At the r2SCAN meta-GGA level, Ti2As (I4/mmm, no. 139) shows a lattice constant a of 3.670 Å, a length of lattice vector c of 14.16 Å, a mass per unit volume of 5.943 g/cc and a mean NN distance of 2.603 Å.

According to r2SCAN meta-GGA, Y2AgAu3In2 (P-4m2, no. 115) has a mass per unit volume of 10.95 g/cc, a mean NN distance of 2.989 Å, a lattice constant a of 4.923 Å, a length of lattice vector c of 6.924 Å, an average distance d_avg from Ag to the 8 nearest atoms of 3.015 Å and an average distance d_avg from Au to the 8 nearest atoms of 3.007 Å.

According to HSE06 hybrid DFT, Ni4HgSb (C2/m, no. 12) has a DOS within ~0.2 eV of E_F of 0.426 states/eV per atom, a Hill shear modulus of 33.82 GPa, a polycrystalline Young's modulus (Hill) of 94.62 GPa, a Poisson's ratio (Voigt–Reuss–Hill average) of 0.399, a longitudinal wave velocity of the polycrystalline aggregate of 4.209 km/s and a v_t (polycrystal) of 1.726 km/s.

At the HLE16 level, Ag4ICl3 (Pm-3m, no. 221) shows an effective mass of electrons of 0.34 m_e.